Q: What does optB88-vdW//r2SCAN+rVV10 give for the reaction Ru(EtCp)(NC4H4) → C11H12NRu* + H* (by C-H scission, with the H going to the surface's N; Ru(EtCp)(NC4H4) = (ethylcyclopentadienyl)(pyrrolyl)ruthenium) on pristine (100) surface of TiN (supercell area of 1.16 nm²) (remark: not checked against measurements)?
A: The reaction energy (from the separated reactants to the adsorbed products) is -0.79 eV.

Task: estimate the RPBE//r2SCAN+rVV10 result for the reaction Ru(C6H6)(chd) → Ru(chd)* + C6H6* (Ru(C6H6)(chd) = (benzene)(1,3-cyclohexadiene)ruthenium) on clean (111) facet of Cu (supercell area of 0.88 nm²) (remark: not checked against measurements).
Answer: reaction energy (from the separated reactants to the adsorbed products) 1.78 eV

Q: What does rev-vdW-DF2//r2SCAN+rVV10 give for the reaction Cl* + Hf(MeCp)2Me(OMe) → OMe* + Hf(MeCp)2MeCl (Hf(MeCp)2Me(OMe) = methoxo(methyl)bis(methylcyclopentadienyl)hafnium) on (101) face of α-cristobalite (SiO2) bearing 4.9 chlorine atoms per square nanometer (supercell area of 1.63 nm²) (remark: not checked against measurements)?
A: The reaction energy (from the separated reactants to the adsorbed products) is -1.06 eV, the reaction energy (from the separated reactants to the separated products) is -0.69 eV and the desorption energy of the gaseous product is 0.38 eV.

Q: What does HSE06-D3(BJ)//r2SCAN+rVV10 give for the reaction [C6H6N]* + InMe3 → Me* + [C6H6N]InMe2 (InMe3 = trimethylindium) at a full inhibitor layer of aniline (bound by aniline + OH* → C6H6N* + H2O; 4.2 per nm²), less one molecule per cell, on amorphous HfO2 surface with an OH density of 6.7 nm⁻² (supercell area of 1.19 nm²) (remark: not checked against measurements; one patch of a glass that a learned potential made)?
A: The reaction energy (from the separated reactants to the separated products) is 1.15 eV.

Task: estimate the rev-vdW-DF2//r2SCAN+rVV10 result for the reaction Ru(tmm)(CO)3 → Ru(tmm)(CO)2* + CO (Ru(tmm)(CO)3 = tricarbonyl(trimethylenemethane)ruthenium) at a full inhibitor layer of butylphosphonic acid (bound by BuPO3H2 + OH* → PC4H10O3* + H2O; 3.4 per nm²), less one molecule per cell, on amorphous MoO3 with 4.1 OH per nm² (a model of molybdenum's native oxide) (1.46 nm² cell) (remark: not checked against measurements; one patch of a glass that a learned potential made; the reference layer relaxed to a lower form).
Answer: reaction energy (from the separated reactants to the adsorbed products) 1.53 eV

Q: What does optB88-vdW//r2SCAN+rVV10 give for the reaction HfCl4 → HfCl3* + Cl* at a full inhibitor layer of (dimethylamino)trimethylsilane (bound by SiMe3(NMe2) → SiC3H9* + C2H6N*; 1.2 per nm²) on W(110) + (2×1)-O(3-fold hollow) at θ = 1/2 (supercell area of 1.70 nm²) (remark: not checked against measurements)?
A: The reaction energy (from the separated reactants to the adsorbed products) is -1.26 eV.

Task: estimate the r2SCAN+rVV10 result for the reaction C5H7N2* + H2 → IMe + H* at a full inhibitor layer of 1,3-dimethylimidazol-2-ylidene (bound by IMe → C5H7N2* + ½ H2; 3.8 per nm²) on clean (0001) facet of Ru (supercell area of 1.57 nm²) (remark: this method missed its lab check on layers' densities and losses).
Answer: reaction energy (from the separated reactants to the adsorbed products) -0.37 eV, reaction energy (from the separated reactants to the separated products) 1.47 eV, reaction energy (from the separated reactants to the separated products, with the surface annealed) 1.34 eV and desorption energy of the gaseous product 1.84 eV

Q: What does RPBE//r2SCAN+rVV10 give for the reaction Hf(OiPr)4 → Hf(OiPr)3* + OiPr* (Hf(OiPr)4 = tetraisopropoxohafnium) on clean (111) facet of Pt (supercell area of 1.67 nm²) (remark: not checked against measurements; its electronic state is in doubt)?
A: The reaction energy (from the separated reactants to the adsorbed products) is 1.72 eV.